Computed values

| formula | space group | functional | result |
|---|---|---|---|
| tetragonal ordered Fe₅Ga₀.₅Al₂.₅ | I422 | r2SCAN | energy of formation -0.1 eV/atom |
| orthorhombic IrCuGaAl | Cmme | r2SCAN | calculated band gap 0.0 eV |
| Np(HPO3)2 | C2/m | r²SCAN+rVV10 | electrons per atom (filled shells, Np 6d) 1.4; band centre from the valence band top (filled shells, Np 6d) -5.05 eV; electrons per atom (filled shells, Np 5f) 3.7; band centre from the valence band top (filled shells, Np 5f) -0.82 eV; electrons per atom (filled shells, H 1s) 1.0; band centre from the valence band top (filled shells, H 1s) -5.19 eV |
| Na3YNp2S6 | C2/m | r2SCAN | energy of formation -2.0 eV/atom |
| cubic TaNb₆Ir | Pm3̄ | r2SCAN | states at Fermi level with spin-orbit coupling 1.01 per eV per atom; cohesive energy with spin-orbit coupling 6.74 eV/atom |
| L12 TmAl₃ | - | r2SCAN | reflectance (450 nm) 64 %; reflectance (550 nm) 62 %; reflectance (633 nm) 60 %; reflectance (650 nm) 60 % |
| CaCdFeF6 | P42nm | r²SCAN+U | volume 14 Å³/atom |
| trigonal Mn₂TiO₆ | P3̄1m | r²SCAN+U | gap slope with pressure 12.7 meV/GPa; calculated gap slope with log volume -3.06 eV; calculated least direct gap slope with log volume -3.29 eV; log moment slope with log volume 0.45; hydrostatic bulk modulus 241 GPa |
| monoclinic Rb₂Bi₂USe₆ | C2/m | r²SCAN+rVV10 | largest spin moment within a sphere 2.00 μB |
| trigonal CeTh₂O₆ | P3̄m1 | r2SCAN | energy of formation -4.0 eV/atom |
| orthorhombic Ca₄AuSnN₂ | Amm2 | r2SCAN | electrons per atom (filled shells, N 2p) 4.8; band centre from the Fermi level (filled shells, N 2p) -1.46 eV |
| Sr6PdAu3 | P21/m | r2SCAN | states at the Fermi level 0.67 per eV per atom |
| hexagonal RaZrSi₃O₉ | P6̄c2 | r2SCAN | field gradient Vzz (Ra) 33.2 ×10²¹ V/m²; field gradient's asymmetry (Ra) 0.00; field gradient Vzz (Zr) -0.52 ×10²¹ V/m²; field gradient's asymmetry (Zr) 0.00; quadrupole coupling size (Zr) 2.22 MHz; highest NQR line (Zr) 0.666 MHz |
| trigonal SrLa₂Se₃ | P3̄m1 | r²SCAN+rVV10 | states at the Fermi level 0.39 per eV per atom |
| Rb2Li2PaTe4 | C2/m | r²SCAN+rVV10 | field gradient Vzz (Rb) -1.42 ×10²¹ V/m²; field gradient's asymmetry (Rb) 0.02; quadrupole coupling size (Rb) 4.60 MHz; highest NQR line (Rb) 2.30 MHz; field gradient Vzz (Li) -0.03 ×10²¹ V/m²; field gradient's asymmetry (Li) 0.39 |
| trigonal La₃Zn₃SbSi₂O₁₄ | P321 | r2SCAN | shear modulus 41.4 GPa; Young's modulus 111 GPa; Poisson ratio 0.35; density 5.51 g/cm³; hydrostatic bulk modulus 118 GPa; universal anisotropy index 0.22 |
| SbSCl9 | R-3m | r2SCAN | r2SCAN gap without the coupling 2.11 eV |
| C26H38Cl2N2O4Ru2 | P-1 | r²SCAN+rVV10 shifted to the HSE06 gap | refractive index at 589 nm (nearly perpendicular to the bc plane) 1.75; refractive index at 589 nm (at 41° from b) 1.78; refractive index at 589 nm (at 22° from c) 1.85 |
| trigonal TlTaTeO₆ | P312 | r2SCAN | field gradient Vzz (Te) 0.29 ×10²¹ V/m²; field gradient's asymmetry (Te) 0.00; field gradient Vzz (O) 9.27 ×10²¹ V/m²; field gradient's asymmetry (O) 0.20; quadrupole coupling size (O) 5.74 MHz; highest NQR line (O) 1.71 MHz |
| Y2CoPt3Si4 | P-4m2 | r2SCAN | mean Bader charge (Y) 1.80 e; mean Bader charge (Co) -0.23 e; mean Bader charge (Pt) -2.22 e; mean Bader charge (Si) 0.82 e |
| orthorhombic Ca₂Pd₅Pt₅ | Pmmm | r2SCAN | permittivity at 633 nm (ε1) -12; permittivity at 633 nm (ε2) 21 |
| Nb12O29(SeO4) | C2 | r2SCAN | distance to the next valence band 0.00 eV |
| tetragonal Co₆AlSi | P4/mmm | r2SCAN | net moment 1.1 μB/atom |
| monoclinic MnCr₂Se₄ | C2/m | r2SCAN | net moment 0.0 μB/atom |